Calculated properties

tetragonal F4Tl2V (space group No. 139), +2.4% biaxial strain parallel to (001), zero out-of-plane strain / hybrid DFT (HSE06) / highest spin magnetic moment among all atomic sites: 2.426 Bohr magnetons / strain energy: 7.183 meV/atom / ⟨σ_∥⟩ (tension positive): 2.514 GPa
tetragonal As5BGa2In2 (space group No. 119), +1.5% axial strain in the [110] direction / HISS / calculated band gap: 0.9 eV
monoclinic Mo3Nb2Ta (space group No. 10) / DFT-PBEsol / mean density of states in a window of roughly ±0.2 eV centred on E_F: 0.637 states/eV per atom / VRH shear modulus G: 81.09 GPa / Hill-averaged Young's modulus: 218.2 GPa / directionally averaged bare plasma frequency: 7.598 eV / directionally averaged resistivity–mean free path product: 7.047 10⁻¹⁶ Ω m² / Hill-averaged Poisson ratio: 0.346
tetragonal CdMg2O4Zn (space group No. 121), (001)-plane biaxial strain: +2.4% / r²SCAN+D3(BJ) / strain energy: 3.110 meV/atom / ⟨σ_∥⟩ (tension positive): 1.548 GPa
tetragonal GeTa (space group No. 141) / DFT-PBEsol / E_f: 0.0 eV/atom
GeSi3 (space group Cmcm) / DFT (r2SCAN) / polycrystalline shear wave velocity: 4.591 km s⁻¹ / elastic Debye temperature θ_D: 550.0 K
tetragonal As2HfRu2 (space group No. 139), at the lattice parameters of HfRu2P2 / DFT-PBEsol / lowest Γ-point phonon frequency excluding acoustic modes (imaginary reported as negative): 94.89 cm⁻¹
CsKCaH4 (space group I4mm) / PET-OMAD-S+D3(BJ) (machine-learned potential) / lowest Γ-point phonon frequency excluding acoustic modes (imaginary reported as negative): 67.59 cm⁻¹